Relaxed structures from a DFT study of these cases:
- C on O's site with added H near the interface of amorphous Al2O3 on amorphous InGaZnO4
- C on O's site near the interface of amorphous Al2O3 on amorphous InGaZnO4

They can include metastable forms and reference structures, such as a clean host or a free molecule. Learned potentials proposed many of the starting structures, and made any amorphous part.

A periodic cell (Al52CGa20HIn20O157Zn20, charge +7), relaxed in r2SCAN:
271
Lattice="11 0 0 0 11 0 0 0 25.6374" pbc="T T T"
In 9.352 9.71 0.064
In 2.433 3.768 0.343
O 7.426 9.178 0.337
O 0.428 10.074 0.25
Zn 3.385 0.563 0.765
Zn 6.219 10.55 0.783
Ga 5.527 4.922 1.025
O 5.786 7.067 0.955
O 5.672 2.962 1.128
In 10.888 6.225 1.123
In 3.446 7.301 1.085
O 3.719 5.22 1.194
O 1.332 7.739 1.246
O 9.121 4.108 1.26
Zn 10.795 3.163 1.506
O 10.851 1.252 1.61
O 3.31 9.841 1.657
O 2.821 2.148 1.772
Zn 1.418 9.574 1.939
O 8.913 6.621 1.982
O 0.758 4.683 2.316
O 8.919 10.38 2.44
O 5.871 0.125 2.573
Ga 6.006 2.007 2.629
H 9.079 9.441 2.608
O 6.322 5.104 2.778
Zn 8.133 4.116 2.944
In 6.168 7.238 3.053
O 4.091 7.566 3.063
Ga 10.402 0.546 3.207
O 7.736 2.127 3.213
C 9.084 6.975 3.181
In 4.232 9.754 3.542
Ga 2.985 1.931 3.592
O 10.28 7.317 3.56
O 0.454 9.982 3.578
O 4.782 2.462 3.949
Ga 1.545 4.642 3.916
O 8.1 7.075 4.003
In 7.389 10.646 4.117
Zn 5.088 4.486 4.206
O 6.06 9.012 4.324
O 3.025 0.258 4.358
O 1.766 2.923 4.521
O 3.294 5.127 4.599
Ga 10.337 8.872 4.594
O 9.053 4.426 4.652
O 10.026 1.213 4.821
Zn 3.374 6.963 4.818
Zn 8.341 2.4 5.085
O 8.798 9.541 5.234
Zn 1.79 9.948 5.196
O 6.447 3.849 5.45
O 3.344 8.719 5.385
O 0.853 5.268 5.547
O 6.835 0.891 5.692
Ga 5.598 2.288 5.886
In 7.777 5.575 5.895
Zn 10.446 3.922 5.961
O 5.772 6.551 5.977
O 0.268 8.602 6.093
O 3.865 2.333 6.513
In 2.503 3.976 6.455
In 5.228 8.508 6.556
Zn 0.309 6.69 6.748
Zn 3.113 0.632 6.872
O 9.142 2.652 6.871
O 1.328 10.846 6.888
In 10.595 1.111 7.021
O 9.345 6.67 7.088
O 4.731 10.508 7.133
O 0.759 3.115 7.273
In 9.066 8.832 7.275
Zn 5.532 5.564 7.744
O 1.841 7.382 7.693
O 7.043 8.86 7.742
In 6.763 0.06 7.756
O 7.409 4.88 7.829
O 6.09 2.15 7.949
O 3.918 4.516 7.911
Ga 1.212 9.129 7.918
O 8.889 10.967 8.031
In 7.942 2.998 8.524
Ga 4.366 2.789 8.563
O 4.536 8.304 8.679
O 10.548 8.958 8.775
Zn 8.703 5.817 8.947
O 3.506 1.165 8.951
Ga 4.14 10.175 8.983
O 0.095 1.231 9.19
Zn 2.931 7.149 9.164
O 2.327 9.785 9.256
In 0.334 3.36 9.368
O 9.411 4.039 9.635
O 5.93 6.141 9.563
O 5.871 10.534 9.727
In 6.421 8.208 9.799
Zn 1.829 0.552 9.869
O 2.098 3.894 10.099
In 9.594 0.113 10.17
O 8.408 7.258 10.197
O 7.976 1.682 10.258
O 0.374 6.506 10.347
Ga 10.241 7.869 10.306
O 4.79 3.338 10.378
Zn 6.174 1.217 10.74
Ga 4.893 5.201 10.732
O 3.364 6.391 10.809
Ga 3.144 2.868 11.329
O 9.874 9.377 11.311
O 2.185 1.342 11.571
In 9.094 2.913 11.722
In 1.434 5.34 11.704
O 5.91 8.546 11.947
O 3.396 9.333 11.884
O 10.128 1.01 12.039
Zn 7.66 6.382 12.018
O 0.008 3.602 12.147
Ga 4.258 7.553 12.066
O 5.112 1.263 12.285
O 5.52 5.986 12.301
O 8.109 4.594 12.402
O 3.039 4.162 12.585
Zn 4.842 10.367 12.584
Ga 0.831 1.194 12.814
Ga 9.793 9.004 13.107
O 8.292 7.841 13.231
Ga 2.199 9.054 13.273
O 0.484 8.2 13.36
O 3.183 7.283 13.51
O 7.861 2.099 13.588
Zn 4.402 4.908 13.634
O 0.602 5.518 13.633
Ga 5.978 1.984 13.727
Ga 6.665 8.471 13.805
O 1.376 10.7 13.768
O 5.928 3.771 14.048
Al 10.993 3.919 14.012
Al 7.716 4.121 14.062
O 6.177 10.223 14.103
O 0.594 2.241 14.303
Al 0.579 6.928 14.611
O 9.491 10.076 14.554
O 9.355 3.748 14.826
In 9.27 1.169 14.927
O 7.423 5.622 15.052
O 3.005 9.236 15.056
Al 3.545 7.514 15.34
O 5.7 7.645 15.251
O 5.304 1.469 15.39
O 4.085 5.71 15.421
O 10.138 7.267 15.543
Al 1.8 10.437 15.521
O 1.891 6.755 15.727
Al 6.124 10.943 15.726
O 2.988 3.378 15.751
O 0.593 4.195 15.939
Al 5.793 5.764 15.889
Al 1.325 2.465 16.044
Al 9.778 9.014 15.994
Al 2.346 5.026 16.058
Al 8.599 6.535 16.059
O 7.772 0.339 16.262
O 2.161 0.943 16.258
O 8.149 8.311 16.336
Al 4.543 2.799 16.384
O 0.398 9.667 16.368
O 10.475 1.888 16.591
Al 9.811 3.634 16.678
O 5.703 4.137 16.797
O 5.483 9.771 16.861
Al 6.497 8.266 16.959
O 8.066 2.84 17.244
O 8.936 5.186 17.187
O 3.878 7.67 17.28
O 6.661 6.431 17.396
Al 7.267 4.351 17.61
Al 7.851 1.198 17.809
O 2.332 5.219 17.827
O 2.666 10.144 17.776
O 4.21 1.92 17.866
Al 4.123 9.299 17.872
O 1.501 2.558 18.029
Al 2.562 1.013 18.099
Al 0.92 9.558 18.083
Al 2.679 6.856 18.327
O 10.346 3.601 18.521
Al 10.837 1.794 18.605
O 1.28 7.885 18.58
O 10.148 9.096 18.628
O 6.434 0.58 18.696
O 0.794 0.197 18.835
O 9.247 0.86 18.824
Al 1.191 4.232 18.784
O 6.756 8.524 18.75
Al 7.221 6.81 19.155
O 7.439 4.717 19.341
Al 9.429 5.002 19.344
O 8.969 6.782 19.332
Al 4.995 1.527 19.401
Al 10.664 7.472 19.401
O 0.213 5.658 19.547
O 4.554 9.335 19.674
Al 9.424 10.319 19.666
Al 6.36 10.011 19.766
O 3.311 0.868 19.871
O 3.533 6.699 19.878
O 2.184 4.069 20.294
O 0.444 1.945 20.443
O 5.811 2.843 20.412
O 6.001 6.417 20.404
O 7.947 10.111 20.561
Al 0.924 0.219 20.699
Al 6.103 4.649 20.737
Al 4.837 7.759 20.743
O 5.537 0.326 20.934
O 2.026 9.762 20.9
Al 3.709 10.463 20.931
Al 3.004 5.459 21.017
O 9.564 4.652 21.091
O 10.963 7.635 21.14
O 10.381 10.423 21.101
Al 1.422 2.956 21.436
Al 0.079 5.75 21.617
O 6.135 8.717 21.645
Al 6.42 1.7 21.661
O 4.427 4.676 21.804
Al 1.635 8.143 21.776
O 1.818 6.305 21.972
O 3.601 8.129 22.046
O 8.12 2.068 22.166
Al 7.598 9.477 22.155
Al 8.662 3.8 22.261
O 7.083 4.663 22.299
O 2.771 2.34 22.438
O 0.634 4.036 22.509
O 0.922 0.476 22.599
Al 10.67 10.155 22.803
O 3.808 10.802 22.787
Al 4.145 3.307 22.895
O 5.544 2.195 23.131
O 9.092 9.035 23.093
O 7.067 10.893 23.218
Al 2.451 0.814 23.291
O 10.288 5.979 23.271
O 0.824 8.869 23.337
Al 8.288 1.158 23.706
Al 6.614 5.659 23.664
Al 9.43 7.374 23.739
Al 4.123 7.949 23.68
Al 5.311 10.728 23.709
O 9.27 3.702 23.948
O 5.247 6.65 24.032
Al 10.993 4.36 24.08
O 7.74 6.968 24.182
O 9.816 0.354 24.296
O 5.309 9.106 24.424
O 4.048 3.384 24.667
O 2.816 7.984 24.844
O 2.131 0.795 24.985
Al 5.608 2.415 25.021
O 7.472 1.926 25.077
O 6.622 4.555 25.094
Al 6.446 7.865 25.114
Al 1.082 8.444 25.058
O 0.457 2.794 25.244
O 5.107 0.652 25.269
O 0.972 5.253 25.286
O 10.266 7.801 25.284
Ga 8.204 3.594 25.441
Al 0.424 0.967 25.474

A periodic cell (Al52CGa20HIn20O157Zn20, charge +7), relaxed in r2SCAN:
271
Lattice="11 0 0 0 11 0 0 0 25.6374" pbc="T T T"
In 2.41 3.731 0.32
O 7.378 9.177 0.319
O 0.436 10.05 0.262
In 9.352 9.649 0.449
Zn 3.354 0.57 0.754
Zn 6.165 10.532 0.761
O 5.749 7.03 0.946
Ga 5.501 4.891 1.034
O 5.615 2.934 1.135
In 3.415 7.242 1.078
O 3.689 5.171 1.207
In 10.864 6.214 1.169
O 9.106 4.078 1.253
O 1.325 7.715 1.264
O 10.764 1.256 1.495
Zn 10.802 3.166 1.459
O 3.333 9.858 1.665
O 2.753 2.122 1.802
Zn 1.455 9.562 1.916
O 8.816 6.545 1.965
O 0.705 4.659 2.383
O 5.824 0.125 2.555
Ga 5.968 2.006 2.646
O 8.997 10.16 2.552
O 6.293 5.083 2.797
Zn 8.131 4.114 2.931
Ga 10.31 0.431 3.003
In 6.145 7.224 3.03
C 9.029 6.976 3.124
O 4.065 7.543 3.061
O 7.705 2.134 3.204
O 10.24 7.316 3.447
In 4.207 9.731 3.549
O 0.507 10.015 3.539
Ga 2.943 1.912 3.61
O 4.739 2.435 3.985
Ga 1.508 4.597 3.976
O 8.084 7.141 3.988
In 7.382 10.603 3.983
Zn 5.063 4.465 4.235
O 6.046 8.999 4.318
O 3.005 0.239 4.436
Ga 10.208 8.932 4.375
O 1.747 2.879 4.604
O 3.262 5.098 4.647
O 9.987 1.124 4.692
O 9.035 4.407 4.677
Zn 3.388 6.94 4.833
H 9.593 0.319 5.121
Zn 8.232 2.472 5.095
Zn 1.678 9.787 5.194
O 8.862 9.777 5.277
O 3.351 8.714 5.383
O 6.439 3.812 5.461
O 6.843 0.872 5.631
O 0.827 5.213 5.618
Ga 5.583 2.255 5.923
In 7.777 5.614 5.87
O 0.168 8.584 5.908
O 5.775 6.543 5.954
Zn 10.403 3.949 6.102
Zn 3.186 0.493 6.474
In 2.473 3.929 6.541
In 5.282 8.523 6.527
O 3.853 2.271 6.626
Zn 0.329 6.755 6.678
O 9.181 2.55 6.838
O 1.338 10.826 6.9
O 9.353 6.676 7.062
O 4.779 10.543 7.093
In 9.17 8.852 7.227
In 10.751 1.197 7.34
O 0.741 3.153 7.466
O 1.877 7.452 7.628
In 6.873 0.057 7.693
Zn 5.561 5.55 7.728
O 7.127 8.878 7.663
O 7.435 4.858 7.787
O 6.145 2.13 7.935
O 3.963 4.498 7.906
Ga 1.288 9.177 7.981
O 8.993 10.986 8.112
In 7.985 2.989 8.516
Ga 4.403 2.771 8.591
O 4.596 8.355 8.629
O 10.619 8.911 8.749
Zn 8.689 5.833 8.92
Ga 4.223 10.262 8.935
Zn 3.01 7.195 9.09
O 3.733 1.165 9.258
O 2.42 9.82 9.276
O 0.169 1.254 9.43
O 5.998 6.192 9.522
O 9.396 4.064 9.617
In 0.353 3.429 9.696
O 6.002 10.515 9.667
In 6.48 8.262 9.765
Zn 1.957 0.547 9.986
O 2.239 3.878 10.131
O 8.463 7.278 10.183
In 9.582 0.138 10.288
O 7.978 1.69 10.291
Ga 10.305 7.849 10.294
O 4.914 3.393 10.38
O 0.458 6.496 10.361
Zn 6.109 1.24 10.661
Ga 4.978 5.247 10.709
O 3.439 6.447 10.755
O 9.962 9.368 11.31
Ga 3.283 2.839 11.376
O 2.216 1.377 11.668
In 1.616 5.423 11.72
In 9.031 2.897 11.774
O 5.916 8.617 11.918
O 3.381 9.373 11.914
O 10.989 3.61 12.025
Zn 7.694 6.41 12.003
Ga 4.285 7.616 12.041
O 10.09 1.001 12.202
O 5.074 1.332 12.255
O 5.573 6.052 12.278
O 8.107 4.619 12.404
O 3.132 4.184 12.59
Zn 4.82 10.427 12.59
Ga 0.852 1.174 12.871
Ga 9.813 9.002 13.107
O 8.288 7.876 13.204
Ga 2.194 9.056 13.298
O 0.493 8.183 13.363
O 3.207 7.265 13.475
O 7.825 2.113 13.59
Zn 4.457 4.999 13.627
O 0.632 5.511 13.583
Ga 5.945 2.027 13.716
Ga 6.658 8.502 13.782
O 1.36 10.683 13.827
Al 0.005 3.929 13.948
O 5.933 3.809 14.051
Al 7.717 4.152 14.066
O 6.156 10.255 14.087
O 0.713 2.334 14.261
Al 0.569 6.901 14.602
O 9.486 10.059 14.556
O 9.376 3.755 14.771
In 9.23 1.145 14.905
O 7.429 5.642 15.05
O 3.018 9.223 15.056
O 5.709 7.666 15.236
Al 3.557 7.509 15.334
O 5.283 1.491 15.375
O 4.101 5.724 15.432
O 10.129 7.25 15.531
Al 1.824 10.42 15.581
O 1.897 6.751 15.698
Al 6.094 10.96 15.717
O 2.991 3.397 15.765
Al 5.806 5.771 15.901
Al 1.333 2.483 16.023
O 0.586 4.22 15.95
Al 9.784 9.003 15.992
Al 2.342 5.032 16.064
Al 8.589 6.54 16.083
O 7.747 0.329 16.248
O 2.166 0.961 16.255
Al 4.54 2.815 16.392
O 8.159 8.319 16.351
O 0.393 9.655 16.384
O 10.477 1.885 16.524
Al 9.827 3.631 16.648
O 5.713 4.143 16.802
O 5.465 9.78 16.849
Al 6.498 8.286 16.952
O 8.069 2.817 17.21
O 8.929 5.165 17.172
O 3.87 7.669 17.278
O 6.671 6.449 17.385
Al 7.281 4.32 17.61
O 2.646 10.143 17.732
Al 7.844 1.182 17.799
O 2.326 5.224 17.83
O 4.21 1.932 17.868
Al 4.108 9.3 17.864
O 1.483 2.556 18.029
Al 2.556 1.024 18.099
Al 0.902 9.555 18.102
Al 2.675 6.858 18.332
O 10.326 3.582 18.515
Al 10.833 1.788 18.619
O 1.275 7.882 18.581
O 10.14 9.089 18.643
O 6.427 0.573 18.689
O 6.739 8.528 18.746
O 9.247 0.845 18.805
Al 1.174 4.236 18.775
O 0.79 0.194 18.853
Al 7.207 6.813 19.149
O 7.438 4.696 19.336
O 8.954 6.773 19.32
Al 4.996 1.521 19.403
Al 9.417 4.989 19.354
Al 10.653 7.459 19.397
O 0.19 5.649 19.527
O 4.524 9.329 19.663
Al 9.408 10.313 19.676
Al 6.338 10.002 19.772
O 3.308 0.86 19.851
O 3.519 6.691 19.882
O 2.156 4.067 20.293
O 5.818 2.826 20.42
O 5.986 6.402 20.389
O 0.419 1.937 20.46
O 7.924 10.122 20.556
Al 0.884 0.209 20.733
Al 6.094 4.635 20.736
Al 4.818 7.748 20.737
O 5.516 0.319 20.927
O 2.004 9.767 20.91
Al 3.689 10.461 20.923
Al 2.984 5.452 21.019
O 9.549 4.656 21.108
O 10.96 7.622 21.129
O 10.349 10.413 21.122
Al 1.391 2.966 21.441
Al 0.059 5.764 21.643
O 6.116 8.713 21.608
Al 6.419 1.675 21.674
O 4.408 4.659 21.793
Al 1.613 8.143 21.785
O 1.808 6.302 21.981
O 3.583 8.126 22.045
Al 7.581 9.455 22.14
O 8.116 2.045 22.202
Al 8.645 3.782 22.27
O 7.065 4.649 22.302
O 2.739 2.327 22.428
O 0.616 4.053 22.519
O 0.878 0.454 22.634
Al 10.603 10.124 22.842
O 3.783 10.799 22.776
Al 4.124 3.287 22.881
O 9.056 8.986 23.04
O 5.526 2.188 23.127
O 7.027 10.874 23.199
Al 2.423 0.801 23.287
O 10.29 6.015 23.303
O 0.785 8.842 23.348
Al 8.27 1.09 23.733
Al 6.592 5.633 23.676
Al 4.088 7.92 23.681
Al 5.279 10.707 23.7
Al 9.393 7.39 23.79
O 9.25 3.738 23.956
O 5.219 6.625 24.024
Al 10.972 4.383 24.089
O 7.711 6.935 24.213
O 9.789 0.293 24.327
O 5.273 9.084 24.413
O 4.022 3.367 24.654
O 2.783 7.958 24.849
O 2.104 0.794 24.98
Al 5.591 2.407 25.013
O 7.45 1.903 25.082
O 6.585 4.51 25.097
Al 6.42 7.854 25.114
Al 1.043 8.427 25.067
O 0.45 2.791 25.197
O 5.071 0.645 25.252
O 0.945 5.241 25.332
Al 0.362 0.937 25.384
Ga 8.188 3.569 25.436
O 10.221 7.801 25.35

A periodic cell (Al52CGa20HIn20O157Zn20, charge +7), relaxed in r2SCAN:
271
Lattice="11 0 0 0 11 0 0 0 25.6374" pbc="T T T"
In 2.429 3.733 0.308
O 7.456 9.196 0.345
O 0.503 10.137 0.279
In 9.417 9.717 0.54
Zn 3.357 0.599 0.725
Zn 6.086 10.434 0.736
Ga 5.499 4.859 1.039
O 5.791 7.072 0.97
In 3.524 7.301 1.015
O 5.665 2.902 1.123
O 3.703 5.201 1.177
In 0.09 6.353 1.156
O 1.467 7.842 1.242
O 8.881 3.891 1.418
H 8.858 4.879 1.526
O 10.73 1.271 1.572
Zn 10.795 3.173 1.558
O 3.406 9.899 1.633
O 2.764 2.144 1.781
O 8.96 6.358 1.805
Zn 1.521 9.668 1.948
O 0.665 4.7 2.367
O 5.853 0.048 2.542
Ga 5.982 1.913 2.616
O 9.1 10.166 2.649
O 6.259 5.069 2.793
C 9.087 6.928 2.941
O 4.039 7.557 3.041
In 6.109 7.203 3.08
Ga 10.383 0.512 3.185
O 10.263 7.398 3.217
O 7.709 1.986 3.265
Zn 7.845 3.948 3.372
Ga 2.97 1.9 3.591
In 4.21 9.73 3.561
O 0.557 10.025 3.559
O 8.131 7.128 3.752
O 4.769 2.422 3.93
Ga 1.501 4.616 3.949
In 7.403 10.524 3.991
Zn 5.015 4.449 4.228
O 6.021 8.957 4.343
Ga 10.149 8.962 4.296
O 3.016 0.236 4.414
O 1.773 2.899 4.533
O 3.255 5.117 4.598
O 9.104 4.573 4.665
O 10.154 1.218 4.828
Zn 3.332 6.95 4.802
Zn 8.393 2.059 5.158
Zn 1.658 9.705 5.209
O 6.491 3.812 5.347
O 8.737 9.562 5.261
O 3.349 8.696 5.385
O 6.822 0.807 5.63
O 0.846 5.221 5.589
O 0.109 8.523 5.821
Ga 5.64 2.26 5.884
Zn 10.401 3.902 5.982
In 7.797 5.579 5.952
O 5.81 6.513 5.955
Zn 3.19 0.486 6.464
O 3.887 2.266 6.528
In 2.49 3.907 6.473
In 5.269 8.484 6.54
Zn 0.306 6.743 6.656
O 9.145 2.603 6.859
O 1.366 10.755 6.876
In 10.678 1.089 7.042
O 9.349 6.636 7.124
O 4.762 10.502 7.088
In 9.134 8.813 7.194
O 0.744 3.072 7.289
O 1.829 7.456 7.634
In 6.826 0.014 7.7
O 7.095 8.829 7.707
O 7.39 4.835 7.85
Zn 5.527 5.552 7.755
O 6.133 2.118 7.885
O 3.944 4.465 7.866
Ga 1.258 9.175 8.007
O 8.941 10.969 8.021
Ga 4.403 2.737 8.537
In 7.961 2.961 8.529
O 4.549 8.331 8.631
O 10.566 8.943 8.743
Ga 4.174 10.238 8.931
Zn 8.707 5.795 8.955
O 3.639 1.149 9.12
Zn 2.941 7.207 9.122
O 0.152 1.198 9.21
O 2.384 9.785 9.321
In 0.352 3.333 9.404
O 5.923 6.175 9.546
O 9.425 4.014 9.628
O 5.945 10.504 9.673
In 6.439 8.232 9.772
Zn 1.899 0.56 9.91
O 2.13 3.881 10.08
In 9.608 0.113 10.164
O 8.414 7.246 10.198
O 7.982 1.668 10.263
O 4.837 3.371 10.34
O 0.392 6.504 10.33
Ga 10.243 7.855 10.282
Zn 6.17 1.173 10.71
Ga 4.89 5.225 10.72
O 3.366 6.433 10.774
Ga 3.212 2.857 11.3
O 9.893 9.371 11.286
O 2.204 1.372 11.608
In 9.089 2.911 11.726
In 1.466 5.339 11.68
O 5.906 8.58 11.933
O 3.391 9.365 11.906
O 10.134 1.011 12.04
Zn 7.654 6.394 12.007
Ga 4.255 7.587 12.049
O 0.015 3.602 12.134
O 5.121 1.29 12.266
O 5.527 6.019 12.283
O 8.122 4.609 12.396
O 3.101 4.19 12.526
Zn 4.828 10.4 12.598
Ga 0.835 1.211 12.819
Ga 9.796 9.012 13.084
O 8.288 7.861 13.217
O 0.487 8.208 13.347
Ga 2.195 9.072 13.283
O 3.196 7.299 13.505
O 7.868 2.115 13.586
Zn 4.417 4.946 13.626
O 0.64 5.515 13.618
Ga 5.984 2.008 13.714
Ga 6.657 8.492 13.783
O 1.368 10.716 13.784
O 5.936 3.793 14.039
Al 10.995 3.931 14.002
Al 7.722 4.143 14.056
O 6.173 10.244 14.101
O 0.578 2.251 14.312
O 9.497 10.09 14.531
Al 0.589 6.93 14.59
O 9.36 3.773 14.82
In 9.285 1.185 14.919
O 7.423 5.645 15.041
O 2.994 9.247 15.07
O 5.705 7.667 15.246
Al 3.544 7.526 15.337
O 5.306 1.493 15.381
O 4.089 5.725 15.42
O 10.141 7.279 15.511
Al 1.791 10.451 15.534
O 1.891 6.766 15.72
Al 6.126 10.967 15.722
O 2.983 3.393 15.751
O 0.589 4.212 15.944
Al 5.798 5.779 15.886
Al 8.607 6.551 16.042
Al 9.782 9.026 15.962
Al 1.317 2.481 16.056
Al 2.342 5.039 16.062
O 7.779 0.357 16.252
O 2.153 0.959 16.273
O 8.161 8.325 16.334
Al 4.544 2.82 16.381
O 0.383 9.689 16.384
O 10.469 1.907 16.603
Al 9.811 3.658 16.68
O 5.71 4.154 16.794
Al 6.498 8.282 16.938
O 5.481 9.795 16.859
O 8.072 2.866 17.235
O 8.938 5.21 17.175
O 3.876 7.683 17.278
O 6.661 6.447 17.392
Al 7.275 4.377 17.609
Al 7.867 1.225 17.793
O 2.325 5.236 17.832
O 2.662 10.162 17.794
O 4.208 1.953 17.868
Al 4.118 9.311 17.866
O 1.493 2.579 18.043
Al 2.559 1.036 18.114
Al 0.91 9.581 18.103
Al 2.678 6.873 18.329
O 10.334 3.622 18.538
Al 10.829 1.814 18.622
O 1.278 7.899 18.575
O 6.435 0.623 18.669
O 6.752 8.548 18.73
O 10.156 9.118 18.667
O 9.234 0.873 18.842
Al 1.181 4.255 18.795
O 0.789 0.223 18.859
Al 7.223 6.837 19.143
O 7.453 4.726 19.346
O 8.968 6.803 19.338
Al 4.999 1.564 19.404
Al 9.426 5.022 19.377
Al 10.667 7.489 19.409
O 0.205 5.677 19.561
O 4.57 9.349 19.678
Al 6.356 10.068 19.69
Al 9.405 10.329 19.691
O 3.327 0.893 19.869
O 3.533 6.717 19.881
O 2.166 4.092 20.31
O 5.837 2.853 20.428
O 6.007 6.434 20.388
O 0.425 1.97 20.464
O 7.907 10.069 20.545
Al 0.884 0.239 20.732
Al 6.114 4.669 20.743
Al 4.842 7.771 20.753
O 5.553 0.334 20.919
O 2.01 9.795 20.903
Al 3.698 10.479 20.919
Al 2.998 5.481 21.02
O 9.555 4.704 21.138
O 10.979 7.66 21.142
O 10.335 10.466 21.14
Al 1.396 2.991 21.455
Al 6.447 1.694 21.672
Al 0.074 5.803 21.651
O 4.429 4.694 21.793
Al 1.635 8.172 21.792
O 6.096 8.656 21.778
O 1.821 6.323 21.989
O 3.584 8.154 22.037
Al 7.585 9.436 22.147
O 8.144 2.078 22.224
Al 8.663 3.817 22.296
O 7.078 4.674 22.318
O 2.761 2.365 22.43
O 0.606 4.057 22.546
O 0.899 0.492 22.623
O 3.795 10.816 22.779
Al 4.152 3.318 22.874
Al 10.619 10.168 22.852
O 9.08 9.018 23.049
O 5.542 2.201 23.12
O 7.049 10.888 23.176
Al 2.439 0.84 23.281
O 10.338 6.066 23.331
O 0.817 8.902 23.346
Al 8.292 1.072 23.724
Al 6.639 5.677 23.689
Al 4.168 7.972 23.652
Al 5.308 10.713 23.675
Al 9.451 7.448 23.828
O 9.24 3.832 24.006
O 5.27 6.667 24.044
Al 10.985 4.444 24.109
O 7.776 6.952 24.25
O 9.819 0.33 24.344
O 5.326 9.123 24.476
O 4.053 3.383 24.654
O 2.847 8.027 24.804
O 2.099 0.924 24.972
Al 5.58 2.374 25.001
O 7.45 1.88 25.06
O 6.607 4.559 25.121
Al 6.491 7.876 25.143
Al 1.128 8.547 25.06
O 5.069 0.641 25.231
O 0.378 2.857 25.283
O 1.027 5.274 25.313
Al 0.36 1 25.438
Ga 8.132 3.531 25.41
O 10.306 7.888 25.373
